Sc$_2$Pt$_4$GaGe in Amm2, orthorhombic by r²SCAN -> elastic tensor component C$_{44}$ 88.0 GPa, elastic tensor component C$_{55}$ 63.3 GPa, elastic tensor component C$_{66}$ 71.6 GPa
Au(AsF$_6$)$_2$ in P$\bar{1}$, triclinic by r2SCAN+rVV10 -> elastic tensor component C$_{11}$ 23.2 GPa, elastic tensor component C$_{12}$ 10.9 GPa, elastic tensor component C$_{13}$ 15.6 GPa, elastic tensor component C$_{22}$ 49.0 GPa, elastic tensor component C$_{23}$ 16.5 GPa, elastic tensor component C$_{33}$ 37.6 GPa
Ba$_3$RhO$_6$ in C2/m, monoclinic by r²SCAN -> elastic tensor component C$_{11}$ 157 GPa, elastic tensor component C$_{12}$ 55.3 GPa, elastic tensor component C$_{13}$ 78.8 GPa, elastic tensor component C$_{22}$ 137 GPa, elastic tensor component C$_{23}$ 84.7 GPa, elastic tensor component C$_{33}$ 123 GPa
Ba$_5$Zn$_2$(BO$_3$)$_4$F$_2$ in C2/c, monoclinic by r²SCAN -> elastic tensor component C$_{46}$ 0.1 GPa
Mg$_3$ZnO$_4$ in Cmmm, orthorhombic by r²SCAN -> elastic tensor component C$_{11}$ 338 GPa, elastic tensor component C$_{12}$ 119 GPa, elastic tensor component C$_{13}$ 61.8 GPa, elastic tensor component C$_{22}$ 287 GPa, elastic tensor component C$_{23}$ 113 GPa, elastic tensor component C$_{33}$ 344 GPa
SrCaAgSi$_3$ in Fmmm, orthorhombic by r²SCAN -> elastic tensor component C$_{44}$ 29.1 GPa, elastic tensor component C$_{55}$ 64.2 GPa, elastic tensor component C$_{66}$ 36.0 GPa
CaZnCoF6 in P-31c by r2SCAN+U -> elastic tensor component C$_{11}$ 135 GPa, elastic tensor component C$_{12}$ 74.5 GPa, elastic tensor component C$_{13}$ 68.0 GPa, elastic tensor component C$_{33}$ 88.9 GPa, elastic tensor component C$_{44}$ 45.3 GPa, elastic tensor component C$_{15}$ 9.7 GPa
Ca$_2$ZrTiAs$_4$ in P2/m, monoclinic by r²SCAN -> elastic tensor component C$_{46}$ 20.9 GPa
Sm3SbO3 in C2/m by r²SCAN -> elastic tensor component C$_{46}$ 2.0 GPa
calcium chloride iodide in C2/m, monoclinic by r2SCAN+rVV10 -> elastic tensor component C$_{11}$ 16.2 GPa, elastic tensor component C$_{12}$ 10.8 GPa, elastic tensor component C$_{13}$ 10.3 GPa, elastic tensor component C$_{22}$ 42.0 GPa, elastic tensor component C$_{23}$ 9.6 GPa, elastic tensor component C$_{33}$ 29.1 GPa
Nb4SiTe4 in Pbam by r2SCAN+rVV10 -> elastic tensor component C$_{11}$ 34.9 GPa, elastic tensor component C$_{12}$ 11.2 GPa, elastic tensor component C$_{13}$ 11.4 GPa, elastic tensor component C$_{22}$ 33.6 GPa, elastic tensor component C$_{23}$ 6.0 GPa, elastic tensor component C$_{33}$ 221 GPa
CaP$_{15}$ in P$\bar{1}$, triclinic by r2SCAN+rVV10 -> elastic tensor component C$_{44}$ 18.5 GPa, elastic tensor component C$_{55}$ 17.4 GPa, elastic tensor component C$_{66}$ 35.2 GPa, elastic tensor component C$_{14}$ -1.7 GPa, elastic tensor component C$_{15}$ -4.1 GPa, elastic tensor component C$_{16}$ 11.2 GPa
RuSeS in Fdd2, orthorhombic by r²SCAN -> elastic tensor component C$_{44}$ 72.8 GPa, elastic tensor component C$_{55}$ 121 GPa, elastic tensor component C$_{66}$ 119 GPa
Ca$_2$IrSn$_2$ in C2/m, monoclinic by r²SCAN -> elastic tensor component C$_{11}$ 94.5 GPa, elastic tensor component C$_{12}$ 38.2 GPa, elastic tensor component C$_{13}$ 40.3 GPa, elastic tensor component C$_{22}$ 104 GPa, elastic tensor component C$_{23}$ 49.7 GPa, elastic tensor component C$_{33}$ 99.0 GPa
Zr2Mn2C3 in C2/m by r²SCAN -> elastic tensor component C$_{46}$ -14.0 GPa
SrIr$_4$P$_3$ in P4/mmm, tetragonal by r²SCAN -> elastic tensor component C$_{11}$ 313 GPa, elastic tensor component C$_{12}$ 173 GPa, elastic tensor component C$_{13}$ 75.4 GPa, elastic tensor component C$_{33}$ 145 GPa, elastic tensor component C$_{44}$ 32.1 GPa, elastic tensor component C$_{66}$ 172 GPa
Ca$_2$TeO$_5$ in C2/c, monoclinic by r²SCAN -> elastic tensor component C$_{46}$ -11.0 GPa
GdGa in Cmcm, orthorhombic by r²SCAN -> elastic tensor component C$_{11}$ 83.1 GPa, elastic tensor component C$_{12}$ 49.3 GPa, elastic tensor component C$_{13}$ 52.1 GPa, elastic tensor component C$_{22}$ 131 GPa, elastic tensor component C$_{23}$ 30.8 GPa, elastic tensor component C$_{33}$ 131 GPa
Dy$_4$FeGa$_{12}$ in Im$\bar{3}$m, cubic by r²SCAN -> elastic tensor component C$_{11}$ 161 GPa, elastic tensor component C$_{12}$ 46.4 GPa, elastic tensor component C$_{44}$ 55.2 GPa
SrLaMg$_2$Ru in P4/mmm, tetragonal by r²SCAN -> elastic tensor component C$_{11}$ 76.4 GPa, elastic tensor component C$_{12}$ 10.2 GPa, elastic tensor component C$_{13}$ 21.2 GPa, elastic tensor component C$_{33}$ 136 GPa, elastic tensor component C$_{44}$ 16.4 GPa, elastic tensor component C$_{66}$ 9.3 GPa
Sr$_3$Zn$_2$Ga$_4$ in C2/m, monoclinic by r²SCAN -> elastic tensor component C$_{46}$ -4.0 GPa
ammonium hexachloropalladate in P2$_1$/c, monoclinic by r2SCAN+rVV10 -> elastic tensor component C$_{44}$ 12.9 GPa, elastic tensor component C$_{55}$ 13.2 GPa, elastic tensor component C$_{66}$ 6.9 GPa, elastic tensor component C$_{15}$ 0.4 GPa, elastic tensor component C$_{25}$ -0.6 GPa, elastic tensor component C$_{35}$ -0.1 GPa
W$_2$Co$_3$Pt$_4$ in C2/m, monoclinic by r²SCAN -> elastic tensor component C$_{44}$ 156 GPa, elastic tensor component C$_{55}$ 107 GPa, elastic tensor component C$_{66}$ 171 GPa, elastic tensor component C$_{15}$ 7.6 GPa, elastic tensor component C$_{25}$ 10.4 GPa, elastic tensor component C$_{35}$ -42.7 GPa
olivine-type magnesium thioaluminate by r²SCAN -> elastic tensor component C$_{44}$ 35.8 GPa, elastic tensor component C$_{55}$ 31.5 GPa, elastic tensor component C$_{66}$ 34.1 GPa
Ca$_5$YS$_6$ in C2/m, monoclinic by r²SCAN -> elastic tensor component C$_{46}$ 13.6 GPa
Y$_2$ScZn$_3$ in P$\bar{3}$m1, trigonal by r²SCAN -> elastic tensor component C$_{11}$ 134 GPa, elastic tensor component C$_{12}$ 43.8 GPa, elastic tensor component C$_{13}$ 33.8 GPa, elastic tensor component C$_{33}$ 141 GPa, elastic tensor component C$_{44}$ 36.0 GPa, elastic tensor component C$_{14}$ 12.7 GPa
C14H15O22S4Sc3 in P-1 by r2SCAN+rVV10 -> elastic tensor component C$_{44}$ 33.6 GPa, elastic tensor component C$_{55}$ 13.1 GPa, elastic tensor component C$_{66}$ 16.5 GPa, elastic tensor component C$_{14}$ -4.7 GPa, elastic tensor component C$_{15}$ 6.6 GPa, elastic tensor component C$_{16}$ -4.0 GPa
MoCo$_2$B$_4$ in Immm, orthorhombic by r²SCAN -> elastic tensor component C$_{44}$ 189 GPa, elastic tensor component C$_{55}$ 206 GPa, elastic tensor component C$_{66}$ 187 GPa
BaGa$_2$Ge$_2$O$_8$ in P2$_1$/c, monoclinic by r²SCAN -> elastic tensor component C$_{11}$ 114 GPa, elastic tensor component C$_{12}$ 49.8 GPa, elastic tensor component C$_{13}$ 60.6 GPa, elastic tensor component C$_{22}$ 115 GPa, elastic tensor component C$_{23}$ 40.7 GPa, elastic tensor component C$_{33}$ 72.4 GPa
Y$_2$Pt$_4$Zn$_3$Ga in P$\bar{4}$m2, tetragonal by r²SCAN -> elastic tensor component C$_{11}$ 147 GPa, elastic tensor component C$_{12}$ 120 GPa, elastic tensor component C$_{13}$ 128 GPa, elastic tensor component C$_{33}$ 181 GPa, elastic tensor component C$_{44}$ 29.2 GPa, elastic tensor component C$_{66}$ 46.2 GPa
Mg3MoPd12 in P4/mmm by r²SCAN -> elastic tensor component C$_{11}$ 205 GPa, elastic tensor component C$_{12}$ 145 GPa, elastic tensor component C$_{13}$ 130 GPa, elastic tensor component C$_{33}$ 199 GPa, elastic tensor component C$_{44}$ 80.8 GPa, elastic tensor component C$_{66}$ 90.3 GPa
MnV(P$_2$O$_7$)$_2$ in P1, triclinic by r2SCAN+U -> elastic tensor component C$_{44}$ 60.6 GPa, elastic tensor component C$_{55}$ 51.8 GPa, elastic tensor component C$_{66}$ 31.3 GPa, elastic tensor component C$_{14}$ -4.1 GPa, elastic tensor component C$_{15}$ -2.3 GPa, elastic tensor component C$_{16}$ 21.0 GPa